Computed values

crystal	space group	case	functional	result
Sr2MgP2	Cmc21	at 600 K	r2SCAN+rVV10	phonon thermal conductivity 1.8 W/(m K); lattice thermal conductivity κ_l in the absence of isotopic disorder 1.8 W/(m K); κ_lat (grain size 100 nm) 1.4 W/(m K); lattice thermal diffusivity 1.2 mm²/s; heat capacity at constant volume (C_v) 1.52 MJ/(m³ K); heat-capacity-weighted anharmonic phonon linewidth as a percentage of frequency 3.3
monoclinic BaIn2As2	P2/m, monoclinic	at 600 kelvin	r2SCAN+rVV10	lattice thermal conductivity (κ_l) along [100] 1.3 W/(m K); b-axis lattice thermal conductivity 1.8 W/(m K); lattice thermal conductivity along the c axis 1.2 W/(m K)